Compound; Case; Method; Remark; Bond length C-H [Å]; Bond length C-N [Å]; Bond length C-C [Å]; Bond length C-O [Å]; Height above the adsorbate-free surface's top heavy atom [Å]
OH-terminated α-cristobalite SiO₂(101) bearing 4.9 single Si–OH groups per square nanometer; "C atom (in C9H24N3O3Zr; bonded to H, N, C and O) of the adsorbed product of the step O-Zr(NEtMe)3* + O3 → O-Zr(NEtMe)2(NMeCHMe-OOOH)* (earlier: Zr(NEtMe)4 binds at O-H and loses NEtMe as HNEtMe), surface concentration Γ = 0.61 nm⁻²"; r2SCAN+rVV10; the product may have lower forms; 1.09; 1.38; 1.51; 1.59; 1.7